Simulation summary

When Na2CaB2O5 in C2 is calculated with DFT-HSE06, the calculated band gap is 4.60 eV.
We ran DFT-r2SCAN on Li2AuZn in F-43m and found that its width of the clear window above the lowest plasmon is 0.00 eV, its width of the hyperbolic range of photon energy is 0.00 eV, its chroma C* is 10, its lightness L* is 94, its redness a* is -1 and its yellowness b* is 10.